vdW-DF-cx predicts that SiNF (P-3m1) has a volume per atom of 12.0 Å3/atom.

r²SCAN gives KSrCaNF$_2$ (R3m, no. 160) a volume per atom of 19.1 Å3/atom.

PBEsol predicts that ScZr$_3$Si$_4$Te$_4$ (P4mm, no. 99) has a volume per atom of 20.4 Å3/atom.

r²SCAN predicts that Zr$_4$BN (Imma, no. 74) has a volume per atom of 17.6 Å3/atom.

r2SCAN0 gives Ba7Ca16BeBr48 (Cm) a volume per atom of 36.6 Å3/atom.

r2SCAN+D4 predicts that Hf$_4$Bi$_2$P$_3$ (hafnium bismuth phosphide) (P6$_3$/mmc, no. 194) has a volume per atom of 22.1 Å3/atom.

r²SCAN predicts that LaYbTiN$_3$ (lanthanum ytterbium titanium nitride) (C2/c, no. 15) has a volume per atom of 15.3 Å3/atom.

HSEsol gives GdHf$_6$TaO$_{16}$ (gadolinium hafnium tantalum oxide) (P1, no. 1) a volume per atom of 11.5 Å3/atom.

r²SCAN gives TaNi6Te2 (I4mm) a volume per atom of 14.8 Å3/atom.

r²SCAN predicts that ScNi4As2 (Cmmm) has a volume per atom of 13.6 Å3/atom.

r²SCAN gives Ta$_6$Nb$_5$V$_3$B$_8$C$_8$ (Cm, no. 8) a volume per atom of 10.4 Å3/atom.

PBEsol predicts that LiMg$_4$PdF$_{12}$ (lithium magnesium palladium fluoride) (P2$_1$2$_1$2, no. 18) has a volume per atom of 11.3 Å3/atom.